Calculations on BiSbTe2Cl2 (space group Pm, no. 6) with HSE06+D3 yield a mean distance from the Cl site to its 3 nearest neighbours of 2.942 Å.